First-principles data

Formula & Theory & Remark & lg(k$_{f}$/s⁻¹) at 200 °C, site-normalised, unit coverages & lg(k$_{f}$/s⁻¹) at 300 °C, site-normalised, unit coverages & lg(k$_{f}$/s⁻¹) at 400 °C, site-normalised, unit coverages & log₁₀(k_−1/s⁻¹), reverse step, per site with θ = 1 for each reacting adsorbate, T = 300 °C \\
\hline
reaction between surface-bound Ta(CH$_{3}$)$_{2}$NCl$_{2}$ and one hydrogen adatom to give Ta(CH$_{3}$)NCl$_{2}$ and CH$_{4}$, both adsorbed, on the N-terminated (10$\bar{1}$1) face of epsilon-phase TaN & harmonic transition-state theory on r²SCAN+rVV10//rev-vdW-DF2 & the same calculation in rev-vdW-DF2 missed its lab check on barriers; a lower path, on which other bonds change too, may exist; a much lower path may exist & -7.1 & -3.5 & -1.0 & -5.9 \\